According to r2SCAN+rVV10, rhombohedral SnSbSe₃ (R3m, no. 160) (remark: metallic, and in good metals electrons carry most of the heat) has a K/G of 3.24, a longitudinal wave velocity of 3.03 km s⁻¹, a transverse sound velocity of 1.42 km s⁻¹, a mean sound velocity vm of 1.59 km s⁻¹, a Debye temperature of 159 K and a minimal lattice thermal conductivity (k_min) of 0.37 W m⁻¹ K⁻¹.
At the DFT (r2SCAN) level, Mo2Pd3Pt4 (C2/m) (remark: metallic, and in good metals electrons carry most of the heat) shows a K/G of 2.37, a longitudinal wave velocity of 5.06 km s⁻¹, a transverse sound velocity of 2.63 km s⁻¹, a mean sound velocity vm of 2.94 km s⁻¹, a Debye temperature of 355 K and a minimal lattice thermal conductivity (k_min) of 0.94 W m⁻¹ K⁻¹.
According to r2SCAN+U, CdVO3 (Pnma) has a K/G of 2.76, a longitudinal wave velocity of 5.18 km s⁻¹, a transverse sound velocity of 2.56 km s⁻¹, a mean sound velocity vm of 2.87 km s⁻¹, a Debye temperature of 360 K and a minimal lattice thermal conductivity (k_min) of 1.0 W m⁻¹ K⁻¹.
At the DFT (r2SCAN) level, hexagonal titanium vanadium carbide TiVC₂ (P6₃/mmc, no. 194) (remark: metallic, and in good metals electrons carry most of the heat) shows a K/G of 1.82, a longitudinal wave velocity of 9.53 km s⁻¹, a transverse sound velocity of 5.37 km s⁻¹, a mean sound velocity vm of 5.97 km s⁻¹, a Debye temperature of 840 K and a minimal lattice thermal conductivity (k_min) of 2.5 W m⁻¹ K⁻¹.
At the DFT (r2SCAN) level, orthorhombic HfIrAl intermetallic (Cmcm, no. 63) (remark: metallic, and in good metals electrons carry most of the heat) shows a K/G of 2.30, a longitudinal wave velocity of 4.79 km s⁻¹, a transverse sound velocity of 2.52 km s⁻¹, a mean sound velocity vm of 2.81 km s⁻¹, a Debye temperature of 326 K and a minimal lattice thermal conductivity (k_min) of 0.83 W m⁻¹ K⁻¹.
At the r2SCAN+rVV10 level, trigonal TlSbO₃ (P-31c, no. 163) shows a K/G of 1.68, a longitudinal wave velocity of 3.29 km s⁻¹, a transverse sound velocity of 1.89 km s⁻¹, a mean sound velocity vm of 2.10 km s⁻¹, a Debye temperature of 242 K and a minimal lattice thermal conductivity (k_min) of 0.59 W m⁻¹ K⁻¹.
According to r2SCAN+rVV10, Ba2Sr2Sb2O (I4/mmm) has a K/G of 1.56, a longitudinal wave velocity of 3.94 km s⁻¹, a transverse sound velocity of 2.32 km s⁻¹, a mean sound velocity vm of 2.57 km s⁻¹, a Debye temperature of 239 K and a minimal lattice thermal conductivity (k_min) of 0.47 W m⁻¹ K⁻¹.
According to DFT (r2SCAN), hexagonal barium zinc silicide Ba₂Zn₆Si₃ (P-62m, no. 189) (remark: metallic, and in good metals electrons carry most of the heat) has a K/G of 1.66, a longitudinal wave velocity of 4.38 km s⁻¹, a transverse sound velocity of 2.53 km s⁻¹, a mean sound velocity vm of 2.81 km s⁻¹, a Debye temperature of 305 K and a minimal lattice thermal conductivity (k_min) of 0.70 W m⁻¹ K⁻¹.
According to DFT (r2SCAN), tetragonal CaCoGa intermetallic (P4/nmm, no. 129) (remark: metallic, and in good metals electrons carry most of the heat) has a K/G of 1.39, a longitudinal wave velocity of 4.69 km s⁻¹, a transverse sound velocity of 2.84 km s⁻¹, a mean sound velocity vm of 3.14 km s⁻¹, a Debye temperature of 344 K and a minimal lattice thermal conductivity (k_min) of 0.78 W m⁻¹ K⁻¹.
At the DFT (r2SCAN) level, tetragonal CaAg₃Zn intermetallic (I4mm, no. 107) (remark: metallic, and in good metals electrons carry most of the heat) shows a K/G of 5.30, a longitudinal wave velocity of 3.45 km s⁻¹, a transverse sound velocity of 1.34 km s⁻¹, a mean sound velocity vm of 1.52 km s⁻¹, a Debye temperature of 164 K and a minimal lattice thermal conductivity (k_min) of 0.45 W m⁻¹ K⁻¹.
At the r2SCAN+rVV10 level, Cs2TaCl6 (Fm-3m) shows a K/G of 3.30, a longitudinal wave velocity of 2.34 km s⁻¹, a transverse sound velocity of 1.09 km s⁻¹, a mean sound velocity vm of 1.22 km s⁻¹, a Debye temperature of 118 K and a minimal lattice thermal conductivity (k_min) of 0.26 W m⁻¹ K⁻¹.
According to DFT (r2SCAN), monoclinic BaAgSe₂O₆ (C2/c, no. 15) has a K/G of 2.62, a longitudinal wave velocity of 3.51 km s⁻¹, a transverse sound velocity of 1.76 km s⁻¹, a mean sound velocity vm of 1.98 km s⁻¹, a Debye temperature of 226 K and a minimal lattice thermal conductivity (k_min) of 0.58 W m⁻¹ K⁻¹.